Within r²SCAN, an In atom (bonded to 5 O at 2.04 to 2.22 Å) in amorphous InGaZnO4 of low density (4.75 g/cm³) (defect-free, quenched sample 5) (remark: such values missed their lab check, which had only other elements; a learned potential made the glass) is found to have a quadrupole coupling constant C_Q of ¹¹⁵In of 140 MHz and an EFG asymmetry parameter η of 0.68.